Computed values

formula  symmetry  system  theory  remark  theoretical band gap [eV]  expt.
SrHgIn<sub>3</sub> intermetallic  I4mm  -  HSEsol  -  0.00  -
cesium niobium chloride CsNbCl<sub>6</sub>  F-43m  -  RS-DDH  -  5.29  -
Pt<sub>4</sub>STe<sub>9</sub>Zr  Cm  -  OFR2  -  0.00  -
PdIr2Si2  P-3m1  -  DFT-PBEsol  -  0.00  -
CdHgSSe  P3m1  -2.4% biaxial (0001) strain at constant perpendicular cell length  DFT-PBEsol  -  0.00  -
Cd<sub>3</sub>Hg<sub>3</sub>Se<sub>2</sub>Te<sub>6</sub>Zn<sub>2</sub>  P1  -  BLYP  -  0.15  -
C<sub>5</sub>H<sub>12</sub>O<sub>4</sub>  I-4  at 6 GPa  DSH  -  9.31  -
I<sub>3</sub>OP  Pmn2<sub>1</sub>  +0.5% uniaxial strain parallel to [001]  optPBE-vdW  doubtful: the differences between the cells may be largely numerical noise or rounding  2.13  -
zinc tin selenide ZnSnSe<sub>3</sub>  R-3  -  M05-2X  -  3.54  -
Ti<sub>3</sub>Sn intermetallic  Pm-3m  +2.25% [110]/[001] shear strain  HISS  -  0.00  -
rutile O<sub>2</sub>V  -  90° spiral spin structure  DFT-PBEsol  -  0.00  O2V (P21/c): band gap 0.7 eV (300 K)
lithium bismuth niobium oxide LiBi<sub>2</sub>NbO<sub>6</sub>  R3  40% unlike-species pairs, R3 ordering  DFT-r2SCAN  doubtful: a label or description may not fit the structure that was computed  2.71  -